Simulation summary

r2SCAN predicts that a neutral C antisite on the B site (C_B) (next to 5 B and 1 C) in B13C2 (space group R-3m, rhombohedral) (30-atom cell) (remark: doubtful: the average over energy may be far from the value at the Fermi level itself, and can even change the other way) has a N(E) within ~0.4 eV of EF of 0.136 states/eV per atom. PBE predicts that Ta3MoWC5 (space group Imm2) has a N(E) within ~0.4 eV of EF of 0.428 states/eV per atom, an isotropic shear modulus μ (Hill approximation) of 196.5 GPa, a Young's modulus (Voigt–Reuss–Hill average) of 492.5 GPa and a highest Γ-point phonon frequency of the simulation cell of 672.1 cm⁻¹. PBEsol gives FeTa3 (space group Fm-3m, cubic) a N(E) within ~0.4 eV of EF of 0.812 states/eV per atom, an isotropic shear modulus μ (Hill approximation) of 76.23 GPa, a Young's modulus (Voigt–Reuss–Hill average) of 205.5 GPa, a Voigt-Reuss-Hill Poisson ratio ν_VRH of 0.348, a polycrystalline longitudinal sound velocity of 4.532 km s⁻¹ and a polycrystalline shear wave velocity of 2.187 km s⁻¹. PBEsol gives Sn substituting for Hf in Hf2CN (space group R-3m) (7.14% Sn) a N(E) within ~0.4 eV of EF of 0.235 states/eV per atom. PBEsol gives Ba2AsSbO6 (space group P4/mmm) a N(E) within ~0.4 eV of EF of 0.105 states/eV per atom. LDA predicts that Hf substituting for W (3-fold site) in Ti3W3Al2C4 (space group P-3m1) (16.7% Hf) has a N(E) within ~0.4 eV of EF of 0.385 states/eV per atom. r2SCAN predicts that an O-for-C substitution (O_C) in ZrHf5CN5 (space group P1, triclinic) (1 in 4) has a N(E) within ~0.4 eV of EF of 0.281 states/eV per atom. PBE gives Se7S (space group I4/mmm, tetragonal) a N(E) within ~0.4 eV of EF of 0.550 states/eV per atom. r2SCAN+rVV10 predicts that Ti3CN2 (space group P-3m1, trigonal) has a N(E) within ~0.4 eV of EF of 0.334 states/eV per atom. PBE gives a P-for-As substitution (P_As) in MoAs (space group I41md, tetragonal) (under +0.5% of biaxial strain in the (001) plane, 25% P) a N(E) within ~0.4 eV of EF of 0.662 states/eV per atom. PBEsol predicts that a Si-for-C substitution (Si_C) in Zr2CN (space group R-3m, rhombohedral) (1 in 8) has a N(E) within ~0.4 eV of EF of 0.289 states/eV per atom. RPBE predicts that NbTa5Co2S12 (space group P321, trigonal) has a N(E) within ~0.4 eV of EF of 0.461 states/eV per atom.